## tetragonal scandium tantalate (space group I-4m2), F<sub>O</sub> (next to 1 Sc and 2 Ta), 5% F
r²SCAN results
lattice constant a: 3.961 Å
lattice constant c: 10.22 Å
mean distance from the doped site to its 3 nearest neighbours: 2.239 Å
change in volume per atom: 0.828 %

## B2 W<sub>0.5</sub>Mo<sub>0.5</sub>(110) (space group Pm-3m), 6.7 Å film
PET-OMat-S (machine-learned potential) results
surface energy: 3.0 J/m²